crystal; symmetry; theory; incompressibility [GPa]
Ba2PN3; Cmcm, orthorhombic; PET-OMat-S (machine-learned potential); 82
Sc8Pt4Cu2ZnCd; P2/m, monoclinic; DFT (PBEsol); 121
Co4Pd3Ni3; P3m1; r2SCAN meta-GGA; 198
HfZr6N7; I4/mmm; DFT (PBEsol); 272
Si5Ge3SnC; Cm, monoclinic; PET-OMAD-S (machine-learned potential); 85
Mg2NiPdO6; R3; DFT (PBEsol); 173
SiBiTe3; R-3, rhombohedral; rVV10; 26
MgYbGa4; P-6m2, hexagonal; DFT (PBEsol); 65
V6Co5Ir; Immm; PET-OMat-S (machine-learned potential); 191
Sn4S7O; R3m, rhombohedral; r2SCAN meta-GGA; 51
Ir3PtAl4; P4/mmm, tetragonal; PET-MAD-S 1.6 (machine-learned potential); 191
In4Ga3N7; I-4m2, tetragonal; DFT (PBEsol); 155
La4NiPt5Mn2Si8; Fmm2, orthorhombic; SevenNet-l3i5 (machine-learned potential); 119
Ti5Cu2Ni; I4/mmm, tetragonal; r2SCAN meta-GGA; 138
Pt8PdAl2; C2/m; PET-OMat-S (machine-learned potential); 210
In4GaTe3Se2; R3m; DFT (PBEsol); 50
V4MoIr5; P4/mmm, tetragonal; PET-MAD-S 1.6 (machine-learned potential); 254
BaFeCuGa5; C2/m, monoclinic; PET-OMat-S (machine-learned potential); 56
Cd3ZnTe3Se; Cm, monoclinic; DFT (PBEsol); 47
Ir6Pt4NiPd; P-1; SevenNet-l3i5 (machine-learned potential); 300
Mn2FeB2; P4/mbm; MACE-MPA-0 (machine-learned potential); 219
HfCo4Ge6; I-42m, tetragonal; PET-OMat-S (machine-learned potential); 135
Ni4CuSn; C2/m, monoclinic; MACE-MPA-0 (machine-learned potential); 152
YPd3Ga4; P4/mmm; PET-MAD-S 1.6 (machine-learned potential); 105